With MACE-MPA-0 (machine-learned potential), we obtain for Zr4CrC2N3 in I4mm (remark: not the ground state) a mean atomic volume of 11.8 Å3/atom.
With LDA, we obtain for tetragonal CdPb2S3 in I4/mmm a mean atomic volume of 23.1 Å3/atom.